{"compound": "Pb2ZrTiO6", "space_group": "P4mm", "system": "-1% biaxial strain in the (001) plane", "method": "HSE06", "computed band gap [eV]": 3.78}
{"compound": "monoclinic ZrSn₂S₆", "space_group": "#12", "system": "(001)-plane biaxial strain: -2.25%", "method": "GW (G₀W₀@PBE)", "computed band gap [eV]": 1.71}
{"compound": "cubic MgCdAl₄O₈", "space_group": "#216", "system": "(001)-plane biaxial strain: -1.5%", "method": "PBE", "computed band gap [eV]": 3.54}
{"compound": "monoclinic PtNi₃Si₄", "space_group": "#6", "system": "(001)-plane biaxial strain: -0.5%", "method": "SCAN", "computed band gap [eV]": 0.00}
{"compound": "trigonal ZnSiN₂ (zinc silicon nitride)", "space_group": "#156", "system": "(0001)-plane biaxial strain: +2.4%", "method": "LDA", "computed band gap [eV]": 0.85}
{"compound": "hexagonal CO₂ (carbon dioxide)", "space_group": "#180", "system": "3 GPa", "method": "LDA", "computed band gap [eV]": 6.44}
{"compound": "rhombohedral SnSi₆Ge₇", "space_group": "#146", "system": "(0001)-plane biaxial strain: +1.6%, cell clamped out of plane", "method": "PBE0@PBE", "computed band gap [eV]": 1.53}
{"compound": "rhombohedral ZrSiC₂", "space_group": "#160", "system": "(0001)-plane biaxial strain: +3%", "method": "GW (G₀W₀@PBEsol)", "computed band gap [eV]": 1.57}